Calculated properties

| Crystal | Case | Theory | Remark | ⁶⁷Zn quadrupole coupling constant (C_Q) [MHz] |
|---|---|---|---|---|
| a-In-Zn-O (cation ratio In:Zn = 1:1) | Zn atom (bonded to 4 O; 2.84 Å from the defect) at an O vacancy holding one H (charge -1; as H on metal; the missing O was bonded to 1 In and 2 Zn; nearest metals Zn at 1.7 Å, Zn at 1.9 Å, In at 2.1 Å, Zn at 3.3 Å and Zn at 3.5 Å) | LAK on r2SCAN geometries | such values missed their lab check; a learned potential made the glass; it may ionize in a larger cell; metals trap two of the electrons, and in HSE06 such forms are almost never as stable as charge +1 | 16.8 |